With r2SCAN meta-GGA, we obtain for intermetallic MgPt6Al5 in C2/m an unscreened plasma frequency of 6.54 eV, a Fermi-surface rms average of v_F of 9.64 ×10⁵ m/s, a ρ_0 × λ of 12.0 ×10⁻¹⁶ Ω m², an ω_p,min of 5.07 eV, a highest plasma frequency ω_p in any direction of 7.54 eV and a product of bulk resistivity and mean free path (ρ_0λ) along the optimal axis of 9.09 ×10⁻¹⁶ Ω m².